Calculated properties

At the RPBE ΔSCF on r2SCAN+rVV10 geometries level, a surface Ta atom (bonded to 5 N, and to F of the adsorbate; 0.5 Å below the adsorbate-free surface's top heavy atom; one of 4 alike) beside reacted SF6 (split into F2S (on Ta) and 4 × F (on Ta)) on bare cubic TaN(100), distorted (coverage 0.65 per nm²) (remark: its lab check passed, but had no case like this; the thin slab distorts; the surface is metastable, as it has a lower form; the slab is probably too thin, so it may be 0.4 eV off; its calibration, in a metal, may not carry over; other products may be lower) shows a Ta 4f7/2 core-level binding energy (CLBE, Fermi-level reference, aligned to one measured peak) of 24.15 eV.